Simulation summary

Within DFT (r2SCAN), 1.3×10²¹ cm⁻³ As-doped SiC (polytype 4H, P63mc, C-site dopant fraction 2.78%) (periodic array of neutral dopants, site beside 4 Si (hexagonal), at the undoped r2SCAN lattice, site symmetry 3m) (remark: not checked against measurements; another form is close in energy, and other methods may prefer it) is found to have a Δc/c upon cell relaxation of 0.731 %, a relative linear expansion perpendicular to c expected on cell optimization of 0.690 %, a linear lattice strain per unit dopant concentration of 5.24 Å^3 and a calculated band gap change due to dopant-induced lattice strain alone of -0.001 eV.